DFT results

* β-Si3N4, Fe_Si center, charge 0, spin 2, about Cs symmetry, nucleus: Fe with 4 N at 1.81 to 1.86 Å, part of the defect and with the most spin: PBEsol on HSE06 geometries (remark: transition-metal guests' couplings missed their lab check; the ground state is unsure; the orbital term is left out, and may be large) isotropic ⁵⁷Fe hyperfine coupling constant A_iso -11.0 MHz, ⁵⁷Fe dipolar hyperfine parameter A_dip (A∥ = A_iso + 2A_dip) -3.91 MHz
* anatase TiO2 (I41/amd), Fe_Ti center, charge +2, spin 2, about Cs symmetry, nucleus: Fe with 6 O at 1.78 to 1.90 Å, part of the defect and with the most spin: HSE06 (remark: transition-metal guests' couplings missed their lab check; a lower, rearranged state exists; the orbital term is left out, and may be large) isotropic ⁵⁷Fe hyperfine coupling constant A_iso -11.9 MHz, ⁵⁷Fe dipolar hyperfine parameter A_dip (A∥ = A_iso + 2A_dip) 0.53 MHz
* monoclinic HfO2 (P21/c), Fe_i center, charge 0, spin 1, about C1 symmetry, nucleus: Fe with 3 O at 1.96 to 2.04 Å and 4 Hf at 2.55 to 2.75 Å, part of the defect and with the most spin: HSE06 (remark: transition-metal guests' couplings missed their lab check; the orbital term is left out, and may be large) isotropic ⁵⁷Fe hyperfine coupling constant A_iso -41.8 MHz, ⁵⁷Fe dipolar hyperfine parameter A_dip (A∥ = A_iso + 2A_dip) -6.79 MHz
* cassiterite (SnO2), Fe_Sn center, charge -1, spin 5/2, about D2h symmetry, nucleus: Fe with 6 O at 2.04 to 2.05 Å, part of the defect and with the most spin: HSE06 (remark: transition-metal guests' couplings missed their lab check; the orbital term is left out, and may be large) isotropic ⁵⁷Fe hyperfine coupling constant A_iso -21.1 MHz, ⁵⁷Fe dipolar hyperfine parameter A_dip (A∥ = A_iso + 2A_dip) -0.04 MHz
* 4H-SiC (P63mc), Fe_i center, 4H polytype, charge -1, spin 1/2, about C1 symmetry, nucleus: Fe with 4 C at 1.98 to 2.02 Å and 6 Si at 2.19 to 2.27 Å, part of the defect and with the most spin: HSE06 (remark: transition-metal guests' couplings missed their lab check; the orbital term is left out, and may be large) isotropic ⁵⁷Fe hyperfine coupling constant A_iso -16.5 MHz, ⁵⁷Fe dipolar hyperfine parameter A_dip (A∥ = A_iso + 2A_dip) 13.3 MHz
* diamond cubic Si (Fd-3m), In_Si-Fe_i, charge 0, spin 3/2, about C2v symmetry, nucleus: Fe with 9 Si at 2.42 to 2.81 Å and 1 In at 2.74 Å, part of the defect and with the most spin: DD-PBE0 on HSE06 geometries (remark: transition-metal guests' couplings missed their lab check; the orbital term is left out, and may be large) isotropic ⁵⁷Fe hyperfine coupling constant A_iso -11.8 MHz, ⁵⁷Fe dipolar hyperfine parameter A_dip (A∥ = A_iso + 2A_dip) -1.95 MHz